Calculated properties

At the DFT-r2SCAN level, ZnAlNOF6 (001) [C2/m, #12] shows a specific surface energy of 0.42 J/m².
According to DFT-r2SCAN, BeSiF6 [R-3, #148] has a net magnetic moment μ of 0.00 μ_B/atom.
At the DD-r2SCANH with spin-orbit coupling level, InSb2P3S12 [I-4, #82] shows a computed band gap E_g of 2.48 eV.
According to Boltzmann equation in r2SCAN+U, Mg30NiCrO32 [P4/mmm, #123] (remark: without scattering by spins) has a ratio of maximum to minimum directional lattice thermal conductivity at 300 K from the Boltzmann transport equation with r2SCAN+U of 1.06, a minimum over directions of the lattice thermal conductivity κ_l at 300 K from Boltzmann transport using r2SCAN with a Hubbard U correction of 22.21 W m⁻¹ K⁻¹ and a mean phonon thermal conductivity κ_ph at 300 K calculated using r2SCAN with a Hubbard U correction of 23.1 W m⁻¹ K⁻¹.
According to r2SCAN+rVV10, BaSrIn4I8 [I-4, #82] has an E_form of -1.13 eV/atom.
According to DFT-r2SCAN, the (211) face of Gd2Sn2O7 (gadolinium stannate) [Fd-3m, #227] (remark: may be polar) has a specific surface energy of 1.91 J/m².
According to DFT-r2SCAN, B2O3 (diboron trioxide) [Cc, #9] has a D_calc of 3.27 g cm⁻³, a signed distance to the hull of all other phases (positive above) of 114 meV per atom and a cohesive energy of the solid of 6.61 eV/atom. Experimentally, B2O3 (amorphous) has a density of 1.844 g/cm³ (291 to 298 K). Experimentally, B2O3 (phase not stated) has a cohesive energy of 6.467 eV per atom (heats of formation).
According to DFT-r2SCAN, AgCuF5 [P-1, #2] has an E_form of -1.53 eV/atom.
According to DFT-HSE06, ScInN2 [P-6m2, #187] has a computed minimum direct band gap of 1.67 eV.
At the a fit to the RPA's screening (on r2SCAN's bands) level, neighborite (sodium magnesium trifluoride) shows an inverse screening length of 1.48 Å⁻¹.
According to r2SCAN+rVV10, Cs2TlInAs2 (010) [Ibam, #72] has an E_vac − E_VBM of 1.40 eV.
According to DFT-PBEsol, V3P2S [P63/mmc, #194] has a D_calc of 5.34 g cm⁻³, a signed distance to the hull of all other phases (positive above) of 5 meV per atom and a N(E_F) of 0.54 per eV per atom.